Computed values

PBEsol run on LuAl2Si2 (P-3m1), -1.6% biaxial strain in the (0001) plane finished: computed band-gap energy = 0.00 eV
LDA run on rubidium zinc chloride (Rb2ZnCl4) (I4/mmm) finished: m_e* = 0.50 mₑ
PBEsol run on titanium molybdenum nitride (TiMoN) (P4/nmm) finished: incompressibility = 264 GPa
PBEsol+D3(BJ) run on SnInAgTeSe3 (P1) finished: computed band-gap energy = 0.63 eV
optPBE-vdW run on barium titanium sulfide (Ba3Ti2S7) (I4/mmm), at a pressure of 2 GPa finished: electronic density of states near the Fermi level (within about 0.4 eV) = 0.251 states/eV per atom
r²SCAN run on ordered MgZr0.5Ti0.5 (P4mm) finished: ρ_ab (phonon-limited, 300 K) = 21.03 micro-ohm cm, e-ph resistivity at room temperature (I ∥ c) = 42.45 micro-ohm cm, λ = 0.340, electron mean free path λ (300 K) = 10.47 nm
LDA run on WAlCN (P3m1) finished: electronic density of states near the Fermi level (within about 0.2 eV) = 0.247 states/eV per atom, mean Fermi speed = 3.885 10⁵ m/s
SG4 run on TiAuZnGa (Pmmm) (remark: without LO-TO splitting) finished: maximum zone-center phonon frequency (no LO-TO splitting) = 271 cm^-1
HSE06 run on La2GaCoO6 (R-3), on the lattice of La2InGaO6 finished: highest spin magnetic moment among all atomic sites = 3.191 μ_B
PBEsol run on intermetallic Mn5Ga (Cmmm) finished: electronic density of states near the Fermi level (within about 0.2 eV) = 0.994 states/eV per atom, spin polarization P close to the Fermi level = 38.50 %, Hill-averaged shear modulus G_H = 101.5 GPa, Hill-averaged Young's modulus = 264.8 GPa, highest spin magnetic moment among all atomic sites = 2.633 μ_B, Voigt-Reuss-Hill Poisson ratio ν_VRH = 0.304
PBEsol run on Ga4La4SeS (C2/m) finished: Debye temperature from elastic constants = 321.8 K
OFR2 run on lanthanum yttrium oxide (LaYO4) (Cm) finished: direction-averaged hole mass m_h (harmonic mean) = 1.584 mₑ
r²SCAN run on intermetallic Ti2AgCu (P4mm) finished: electron-phonon resistivity at 300 K = 20.7 micro-ohm cm
PET-OMAD-S (machine-learned potential) run on tantalum ruthenium antimonide (TaRuSb) (F-43m), uniaxial [001] strain of +2.4% finished: V/N = 19.3 Å^3/atom
r²SCAN+D3(BJ) run on Ag4I3Br (I-42m) finished: computed band-gap energy = 1.73 eV
r²SCAN run on CsCuS (Cmcm), -1.2% uniaxial strain along [010] finished: largest S–ligand distance in the first coordination shell = 2.143 Å, average Poisson strain = 0.438 %
SevenNet-0 (machine-learned potential) run on intermetallic CaMgAu2Sn (I-4m2) (remark: without LO-TO splitting) finished: maximum zone-center phonon frequency (no LO-TO splitting) = 206 cm^-1
LDA run on strontium cadmium fluoride (SrCd2F6) (P-31m) finished: Debye temperature from elastic constants = 260.3 K
TPSSh run on rubidium sodium indium bromide (Rb2NaInBr4) (P2/m) finished: computed minimum vertical band gap = 3.848 eV
r²SCAN+D3(BJ)+SOC run on ZnCdSeTe (P3m1), -4.5% equibiaxial strain in (0001) finished: elastic strain energy = 34.55 meV atom⁻¹, average in-plane stress (tensile positive) = -4.608 GPa
rVV10 run on Hf5S3Se5Te2 (P3m1) finished: V/N = 25.8 Å^3/atom
PBEsol run on YSc2AlN4 (R3m) finished: V/N = 11.2 Å^3/atom
r²SCAN run on sodium cadmium iridium hydride (NaCdIrH6) (F-43m) finished: direction-averaged hole mass m_h (harmonic mean) = 1.075 mₑ
LDA run on intermetallic RbIn2 (Imma) (remark: without LO-TO splitting) finished: maximum zone-center phonon frequency (no LO-TO splitting) = 128 cm^-1